According to r²SCAN, Ge (space group Fd-3m) (in tension along [211], other stresses relaxed) has a distance between the Ge-Ge neighbours that the load stretches most (at 0% tensile strain) of 2.460 Å, a distance between the Ge-Ge neighbours that the load stretches most (at 1% tensile strain) of 2.473 Å, a distance between the Ge-Ge neighbours that the load stretches most (at 2.5% tensile strain) of 2.493 Å, a distance between the Ge-Ge neighbours that the load stretches most (at 5% tensile strain) of 2.528 Å, a distance between the Ge-Ge neighbours that the load stretches most (at 7.5% tensile strain) of 2.568 Å and a distance between the Ge-Ge neighbours that the load stretches most (at 10% tensile strain) of 2.611 Å.